Calculated properties

According to PET-OMat-S (machine-learned potential), NaAgB2Te4 (space group I422) has a volume of 24.0 Å³ per atom.

According to PW91, ordered Na0.5Li0.5CuSe (space group P4mm) has a volume of 18.3 Å³ per atom.